Computed values

According to r2SCAN meta-GGA, AgGa3 intermetallic (space group Pm-3m) has a L* of 94, a colour parameter a* of -1, a CIE 1976 b* coordinate of -1 and a CIELAB chroma of 2.

According to r2SCAN meta-GGA, CaPd2Pt intermetallic (space group R-3m) has a L* of 82, a colour parameter a* of 1, a CIE 1976 b* coordinate of 5 and a CIELAB chroma of 5.

At the r²SCAN+rVV10 level, InBi intermetallic (space group Fm-3m) shows a L* of 93, a colour parameter a* of -1, a CIE 1976 b* coordinate of 1 and a CIELAB chroma of 1.

At the r2SCAN meta-GGA level, Ni6SbAs (space group P4/mmm) shows a L* of 82, a colour parameter a* of 1, a CIE 1976 b* coordinate of 12 and a CIELAB chroma of 12.

According to r2SCAN meta-GGA, Zr5Cd3 intermetallic (space group P4/mmm) has a L* of 78, a colour parameter a* of 1, a CIE 1976 b* coordinate of 3 and a CIELAB chroma of 3.

At the r2SCAN meta-GGA level, Ca2NiP2 (space group C2/m) shows a L* of 66, a colour parameter a* of -2, a CIE 1976 b* coordinate of 2 and a CIELAB chroma of 3.

At the r2SCAN meta-GGA level, La2Ni3IrGa4 intermetallic (space group P-4m2) shows a L* of 81, a colour parameter a* of -3, a CIE 1976 b* coordinate of 7 and a CIELAB chroma of 7.

At the r2SCAN meta-GGA level, cerium osmium silicide (CeOs2Si2) (space group I4/mmm) shows a L* of 73, a colour parameter a* of 1, a CIE 1976 b* coordinate of 1 and a CIELAB chroma of 2.

According to r2SCAN meta-GGA, CuAu4 (space group I4/mmm) has a L* of 82, a colour parameter a* of 7, a CIE 1976 b* coordinate of 13 and a CIELAB chroma of 15.

According to r2SCAN meta-GGA, LaCu2AlSi (space group P4/nmm) has a L* of 74, a colour parameter a* of -1, a CIE 1976 b* coordinate of 1 and a CIELAB chroma of 2.

At the r2SCAN meta-GGA level, yttrium platinum germanide (YPt2Ge) (space group Pnma) shows a L* of 78, a colour parameter a* of 0.00, a CIE 1976 b* coordinate of 3 and a CIELAB chroma of 3.

At the r²SCAN+U level, Li2V6O13 (space group C2/m) shows a L* of 48, a colour parameter a* of 5, a CIE 1976 b* coordinate of 3 and a CIELAB chroma of 6.

According to r2SCAN meta-GGA, La3Au4Al2 intermetallic (space group C2/m) has a L* of 79, a colour parameter a* of 0.00, a CIE 1976 b* coordinate of 6 and a CIELAB chroma of 6.

At the r2SCAN meta-GGA level, Sn2CuSeS3 (space group R-3m) shows a L* of 61, a colour parameter a* of -1, a CIE 1976 b* coordinate of 1 and a CIELAB chroma of 1.

At the r2SCAN meta-GGA level, Ba2Ag3Zn4Al intermetallic (space group P-4m2) shows a L* of 86, a colour parameter a* of 0.00, a CIE 1976 b* coordinate of 4 and a CIELAB chroma of 4.

According to r2SCAN meta-GGA, La8IrPt2C (space group P2/m) has a L* of 75, a colour parameter a* of -4, a CIE 1976 b* coordinate of 11 and a CIELAB chroma of 12.